Computed values

Compound	Space group	System	Theory	Remark	Result
NaYAsBr	R3m, no. 160	+2% biaxial strain in the (0001) plane	LDA	-	ε<sub>⊥</sub> (normal to the (0001) plane) -1.709 %
WTiS3Se	-	sheet	PBEsol	doubtful	work function Φ 5.99 eV
NbMo3S7Se	P3m1	-0.5% biaxial strain in the (0001) plane	PBE+D3(BJ)	doubtful	D(E) averaged from about 0.4 eV below to about 0.4 eV above E<sub>F</sub> 0.189 states/eV per atom
LaSnAlTiO<sub>6</sub>	F-43m, no. 216	-	TPSS	doubtful	hole conductivity effective mass (directional harmonic mean) 0.851 m₀
KCuMoN<sub>2</sub>	P-4m2, no. 115	-1.5% uniaxial strain along [100], other dimensions held	PBE	-	average nearest-neighbor distance 2.198 Å; distance from copper to the closest atom in its first coordination shell 2.040 Å; longest Cu bond length in the first coordination shell 2.054 Å
HfSnSSe<sub>3</sub>	P3m1, no. 156	-	PET-OMat-S+D3(BJ) (machine-learned potential)	-	Voigt–Reuss–Hill shear modulus 24.92 GPa; E<sub>VRH</sub> 61.64 GPa; elastic stiffness constant C<sub>11</sub> 121.3 GPa; elastic stiffness constant C<sub>12</sub> 31.90 GPa; elastic stiffness constant C<sub>13</sub> 12.81 GPa; elastic stiffness constant C<sub>33</sub> 43.38 GPa
Tb<sub>3</sub>Co<sub>5</sub>Si	Imma, no. 74	-	PBE	-	a 7.246 Å; b-axis lattice constant 11.32 Å; c 7.163 Å
ZrTi3Nb2N6	P4/mmm	+1.5% uniaxial strain along [100]	r2SCAN	-	c 13.03 Å; crystallographic density D<sub>x</sub> 6.654 g/cm3; average nearest-neighbor distance 2.119 Å; distance from niobium to the closest atom in its first coordination shell 2.127 Å; longest Nb bond length in the first coordination shell 2.326 Å; average transverse strain -0.401 %